| Crystal | Case | Method | Result |
|---|---|---|---|
| second intermediate in the aqueous cleavage of the Si-N bond of Si(NHSiH3)2(NH2)-NHSiH3 (a cluster model of silicon nitride) by F⁻ | 3 further explicit waters, etchant at 1 mol/L, associative path; at this point: adduct | ωB97M-V/SMD//B3LYP-D4 | Wiberg bond index of the Si–N bond to the leaving group 0.42; central Si atomic charge (IAO) 1.74 e; intrinsic atomic orbital (IAO) charge of the departing nitrogen -0.96 e; Wiberg bond index (WBI) for the new Si-F bond 0.44 |
| second transition state in the aqueous cleavage of the Si-N bond of Si(OH)3-NH2 (a cluster model of silicon nitride) by water | 1 further explicit water, in pure water, associative path; at this point: Si-N breaks | ωB97M-V/SMD//B3LYP-D4 | Wiberg bond index of the Si–N bond to the leaving group 0.19; central Si atomic charge (IAO) 1.91 e; intrinsic atomic orbital (IAO) charge of the departing nitrogen -0.82 e |
| first transition state in the aqueous cleavage of the Si-N bond of Si(NH2)3-N(SiH3)2 (a cluster model of silicon nitride) by OH⁻ with N(CH3)4⁺ | 3 further explicit waters, etchant at 1 mol/L, its parts already together, associative path; at this point: Si-O forms | ωB97M-V/SMD//B3LYP-D4 | Wiberg bond index of the Si–N bond to the leaving group 0.66; central Si atomic charge (IAO) 1.70 e; intrinsic atomic orbital (IAO) charge of the departing nitrogen -1.32 e; WBI of the forming Si–O bond 0.16 |
| TS2 for Si–N bond cleavage in Si(NH2)2(OH)–NHSiH3 (silicon nitride cluster model) by OH⁻ in water | no further explicit waters, etchant at 1 mol/L, associative path; at this point: Si-N breaks and H transfer | ωB97M-V/SMD//B3LYP-D4 | Wiberg bond index of the Si–N bond to the leaving group 0.19; central Si atomic charge (IAO) 1.80 e; intrinsic atomic orbital (IAO) charge of the departing nitrogen -1.24 e |
| second TS of Si-N bond scission by H3PO4 in aqueous solution (Si(NH2)2F-NHSiH3 cluster model of silicon nitride) | 4 further explicit waters, etchant at 1 mol/L, associative path; at this point: 2 H transfers | ωB97M-V/SMD//B3LYP-D4 | Wiberg bond index of the Si–N bond to the leaving group 0.77; central Si atomic charge (IAO) 1.82 e; intrinsic atomic orbital (IAO) charge of the departing nitrogen -1.16 e |
| the third transition state in the aqueous cleavage of the Si-N bond of Si(OH)3-NHSiH3 (a cluster model of silicon nitride) by HO2⁻ (keeping its O-O bond) | 3 further explicit waters, etchant at 1 mol/L, associative path; at this point: H transfer | ωB97M-V/SMD//B3LYP-D4 | Wiberg bond index of the Si–N bond to the leaving group 0.36; central Si atomic charge (IAO) 1.83 e; intrinsic atomic orbital (IAO) charge of the departing nitrogen -0.94 e |
| second transition state in the aqueous cleavage of the Si-N bond of Si(NH2)2F-NHSiH3 (a cluster model of silicon nitride) by F⁻ | 4 further explicit waters, etchant at 1 mol/L, associative path; at this point: 2 H transfers | ωB97M-V/SMD//B3LYP-D4 | Wiberg bond index of the Si–N bond to the leaving group 0.69; central Si atomic charge (IAO) 1.79 e; intrinsic atomic orbital (IAO) charge of the departing nitrogen -1.17 e |
| second transition state in the aqueous cleavage of the Si-N bond of Si(OH)3-NH2 (a cluster model of silicon nitride) by F⁻ | 2 further explicit waters, etchant at 1 mol/L, associative path; at this point: H transfer | ωB97M-V/SMD//B3LYP-D4 | Wiberg bond index of the Si–N bond to the leaving group 0.54; central Si atomic charge (IAO) 1.89 e; intrinsic atomic orbital (IAO) charge of the departing nitrogen -0.89 e |
| second intermediate in the aqueous cleavage of the Si-N bond of Si(OH)3-NHSiH3 (a cluster model of silicon nitride) by water (helped by H2PO4⁻) | 3 further explicit waters, etchant at 1 mol/L, associative path; at this point: adduct | ωB97M-V/SMD//B3LYP-D4 | Wiberg bond index of the Si–N bond to the leaving group 0.37; central Si atomic charge (IAO) 1.85 e; intrinsic atomic orbital (IAO) charge of the departing nitrogen -0.94 e |
| second transition state in the aqueous cleavage of the Si-N bond of Si(OH)2-NH in the ring Si(OH)2NH(SiH2NH)2 (a cluster model of silicon nitride) by water (helped by H3PO4) | 3 further explicit waters, etchant at 1 mol/L, associative path; at this point: H transfer | ωB97M-V/SMD//B3LYP-D4 | Wiberg bond index of the Si–N bond to the leaving group 0.74; central Si atomic charge (IAO) 1.80 e; intrinsic atomic orbital (IAO) charge of the departing nitrogen -1.20 e |
| the first transition state in the aqueous cleavage of the Si-N bond of Si(NHSiH3)2F-NHSiH3 (a cluster model of silicon nitride) by HF with H3PO4 | 3 further explicit waters, etchant at 1 mol/L, its parts already together, associative path; at this point: Si-F forms and H transfer | ωB97M-V/SMD//B3LYP-D4 | Wiberg bond index of the Si–N bond to the leaving group 0.57; central Si atomic charge (IAO) 1.87 e; intrinsic atomic orbital (IAO) charge of the departing nitrogen -0.98 e; WBI of the forming Si–F bond 0.07 |
| the third intermediate in the aqueous cleavage of the Si-N bond of Si(NHSiH3)3-NH2 (a cluster model of silicon nitride) by water (helped by H2SO4) | 3 further explicit waters, etchant at 1 mol/L, its parts already together, associative path; at this point: adduct | ωB97M-V/SMD//B3LYP-D4 | Wiberg bond index of the Si–N bond to the leaving group 0.42; central Si atomic charge (IAO) 1.73 e; intrinsic atomic orbital (IAO) charge of the departing nitrogen -0.76 e; Wiberg bond index (WBI) for the new Si-O bond 0.74 |
| the sixth transition state in the aqueous cleavage of the Si-N bond of SiF3-NHSiH3 (a cluster model of silicon nitride) by water (helped by H2PO4⁻) | 3 further explicit waters, etchant at 1 mol/L, associative path; at this point: Si-O forms | ωB97M-V/SMD//B3LYP-D4 | Wiberg bond index of the Si–N bond to the leaving group 0.46; central Si atomic charge (IAO) 1.98 e; intrinsic atomic orbital (IAO) charge of the departing nitrogen -0.95 e; WBI of the forming Si–O bond 0.08 |
| SiCN cluster model Si(NH2)3-NHCH3 in the intermediate state of its Si–N bond-breaking reaction with HF2⁻ in water | 3 further explicit waters, etchant at 1 mol/L, associative path; at this point: adduct | ωB97M-V/SMD//B3LYP-D4 | Wiberg bond index of the Si–N bond to the leaving group 0.40; central Si atomic charge (IAO) 1.76 e; intrinsic atomic orbital (IAO) charge of the departing nitrogen -0.63 e; Wiberg bond index (WBI) for the new Si-F bond 0.48 |
| the third transition state in the aqueous cleavage of the Si-N bond of Si(NH2)(OH)2-NHSiH3 (a cluster model of silicon nitride) by acid hydrolysis with H3O⁺ | 3 further explicit waters, etchant at 1 mol/L, associative path; at this point: H transfer | ωB97M-V/SMD//B3LYP-D4 | Wiberg bond index of the Si–N bond to the leaving group 0.61; central Si atomic charge (IAO) 1.83 e; intrinsic atomic orbital (IAO) charge of the departing nitrogen -1.08 e |
| third transition state in the aqueous cleavage of the Si-N bond of Si(NH2)2F-NHSiH3 (a cluster model of silicon nitride) by acid hydrolysis with H3O⁺ | 6 further explicit waters, etchant at 1 mol/L, associative path; at this point: 2 H transfers | ωB97M-V/SMD//B3LYP-D4 | Wiberg bond index of the Si–N bond to the leaving group 0.80; central Si atomic charge (IAO) 1.82 e; intrinsic atomic orbital (IAO) charge of the departing nitrogen -1.18 e |
| first intermediate in the aqueous cleavage of the Si-N bond of Si(NHSiH3)2F-NHSiH3 (a cluster model of silicon nitride) by water (helped by NH4⁺) | 3 further explicit waters, etchant at 1 mol/L, associative path; at this point: adduct | ωB97M-V/SMD//B3LYP-D4 | Wiberg bond index of the Si–N bond to the leaving group 0.70; central Si atomic charge (IAO) 1.77 e; intrinsic atomic orbital (IAO) charge of the departing nitrogen -1.17 e; Wiberg bond index (WBI) for the new Si-O bond 0.40 |
| Si(OH)3-NHSiF3 cluster model of silicon nitride at the third transition state of Si–N cleavage by HF2⁻(aq) | 3 further explicit waters, etchant at 1 mol/L, associative path; at this point: 2 H transfers | ωB97M-V/SMD//B3LYP-D4 | Wiberg bond index of the Si–N bond to the leaving group 0.45; central Si atomic charge (IAO) 1.90 e; intrinsic atomic orbital (IAO) charge of the departing nitrogen -1.10 e |
| third transition state in the aqueous cleavage of the Si-N bond of Si(OSiH3)3-NHSiH3 (a cluster model of silicon oxynitride) by HF2⁻ | 3 further explicit waters, etchant at 1 mol/L, associative path; at this point: Si-N breaks | ωB97M-V/SMD//B3LYP-D4 | Wiberg bond index of the Si–N bond to the leaving group 0.20; central Si atomic charge (IAO) 1.95 e; intrinsic atomic orbital (IAO) charge of the departing nitrogen -0.98 e |
| the first intermediate in the aqueous cleavage of the Si-N bond of Si(NHSiH3)2(NH2)-NHSiH3 (a cluster model of silicon nitride) by acid hydrolysis with H3O⁺ | 3 further explicit waters, etchant at 1 mol/L, associative path; at this point: adduct | ωB97M-V/SMD//B3LYP-D4 | Wiberg bond index of the Si–N bond to the leaving group 0.76; central Si atomic charge (IAO) 1.71 e; intrinsic atomic orbital (IAO) charge of the departing nitrogen -1.15 e; Wiberg bond index (WBI) for the new Si-O bond 0.39 |
| transition state of the first step of aqueous silicon–nitrogen bond cleavage by HF in the silicon nitride model compound Si(NH2)F2–N(SiH3)2 | 3 further explicit waters, etchant at 1 mol/L, associative path; at this point: Si-F forms and 4 H transfers | ωB97M-V/SMD//B3LYP-D4 | Wiberg bond index of the Si–N bond to the leaving group 0.77; central Si atomic charge (IAO) 1.93 e; intrinsic atomic orbital (IAO) charge of the departing nitrogen -1.34 e; WBI of the forming Si–F bond 0.14 |
| the fourth transition state in the aqueous cleavage of the Si-N bond of Si(NH2)2F-NHSiH3 (a cluster model of silicon nitride) by H3PO4 | 1 further explicit water, etchant at 1 mol/L, associative path; at this point: H transfer | ωB97M-V/SMD//B3LYP-D4 | Wiberg bond index of the Si–N bond to the leaving group 0.67; central Si atomic charge (IAO) 1.81 e; intrinsic atomic orbital (IAO) charge of the departing nitrogen -1.20 e |
| Si(NH2)F2-NHSiH3 (silicon nitride cluster model) + OH⁻ in water at the first intermediate of Si-N cleavage | 3 further explicit waters, etchant at 1 mol/L, associative path; at this point: adduct | ωB97M-V/SMD//B3LYP-D4 | Wiberg bond index of the Si–N bond to the leaving group 0.74; central Si atomic charge (IAO) 1.86 e; intrinsic atomic orbital (IAO) charge of the departing nitrogen -1.19 e; Wiberg bond index (WBI) for the new Si-O bond 0.65 |
| the fourth transition state in the aqueous cleavage of the Si-N bond of Si(NH2)3-NHSiH3 (a cluster model of silicon nitride) by water (helped by acetic acid) | 3 further explicit waters, etchant at 1 mol/L, associative path; at this point: Si-N breaks | ωB97M-V/SMD//B3LYP-D4 | Wiberg bond index of the Si–N bond to the leaving group 0.09; central Si atomic charge (IAO) 1.80 e; intrinsic atomic orbital (IAO) charge of the departing nitrogen -1.01 e |
| second saddle point on the path by which water, aided by H3PO4, cleaves the Si–N bond of the silicon nitride model compound Si(NHSiH3)2(NH2)-NHSiH3 in aqueous solution | 3 further explicit waters, etchant at 1 mol/L, associative path; at this point: 2 H transfers | ωB97M-V/SMD//B3LYP-D4 | Wiberg bond index of the Si–N bond to the leaving group 0.61; central Si atomic charge (IAO) 1.71 e; intrinsic atomic orbital (IAO) charge of the departing nitrogen -1.05 e |
| the first transition state in the aqueous cleavage of the Si-N bond of Si(NH2)2F-NHSiH3 (a cluster model of silicon nitride) by OH⁻ with N(CH3)4⁺ | 3 further explicit waters, etchant at 1 mol/L, its parts already together, associative path; at this point: Si-O forms and H transfer | ωB97M-V/SMD//B3LYP-D4 | Wiberg bond index of the Si–N bond to the leaving group 0.75; central Si atomic charge (IAO) 1.83 e; intrinsic atomic orbital (IAO) charge of the departing nitrogen -1.19 e; WBI of the forming Si–O bond 0.11 |
| second intermediate in the aqueous cleavage of the Si-N bond of Si(NH2)3-N(CH3)2 (a cluster model of SiCN) by water (helped by H3PO4) | 3 further explicit waters, etchant at 1 mol/L, associative path; at this point: adduct | ωB97M-V/SMD//B3LYP-D4 | Wiberg bond index of the Si–N bond to the leaving group 0.46; central Si atomic charge (IAO) 1.74 e; intrinsic atomic orbital (IAO) charge of the departing nitrogen -0.47 e; Wiberg bond index (WBI) for the new Si-O bond 0.71 |
| Si(OH)3-NH2 dissolved in water | before any attack on the bond shown by the dash | ωB97M-V/SMD//B3LYP-D4 | Wiberg bond index of the Si–N bond to the leaving group 0.83; central Si atomic charge (IAO) 1.91 e; intrinsic atomic orbital (IAO) charge of the departing nitrogen -1.07 e; highest occupied molecular orbital (HOMO) energy -10.012 eV; LUMO energy (may be a diffuse state) 0.642 eV |
| the third transition state in the aqueous cleavage of the Si-N bond of Si(NH2)2F-NHSiH3 (a cluster model of silicon nitride) by water (helped by NH3) | 3 further explicit waters, etchant at 1 mol/L, associative path; at this point: H transfer | ωB97M-V/SMD//B3LYP-D4 | Wiberg bond index of the Si–N bond to the leaving group 0.74; central Si atomic charge (IAO) 1.78 e; intrinsic atomic orbital (IAO) charge of the departing nitrogen -1.18 e |
| TS1 structure on the aqueous-phase pathway for Si–N scission of Si(OH)3-NHBH2 (a molecular model of SiBN) by the OH⁻ anion | 3 further explicit waters, etchant at 1 mol/L, associative path; at this point: Si-O forms | ωB97M-V/SMD//B3LYP-D4 | Wiberg bond index of the Si–N bond to the leaving group 0.63; central Si atomic charge (IAO) 1.85 e; intrinsic atomic orbital (IAO) charge of the departing nitrogen -0.95 e; WBI of the forming Si–O bond 0.24 |
| the first intermediate in the aqueous cleavage of the Si-N bond of Si(OH)F2-NHSiH3 (a cluster model of silicon nitride) by H3PO4 | 3 further explicit waters, etchant at 1 mol/L, associative path; at this point: adduct | ωB97M-V/SMD//B3LYP-D4 | Wiberg bond index of the Si–N bond to the leaving group 0.79; central Si atomic charge (IAO) 1.92 e; intrinsic atomic orbital (IAO) charge of the departing nitrogen -1.19 e |
| the second transition state in the aqueous cleavage of the Si-N bond of Si(NH2)2(OH)-NHSiH3 (a cluster model of silicon nitride) by F⁻ with NH4⁺ | 3 further explicit waters, etchant at 1 mol/L, its parts already together, associative path; at this point: H transfer | ωB97M-V/SMD//B3LYP-D4 | Wiberg bond index of the Si–N bond to the leaving group 0.75; central Si atomic charge (IAO) 1.79 e; intrinsic atomic orbital (IAO) charge of the departing nitrogen -1.18 e |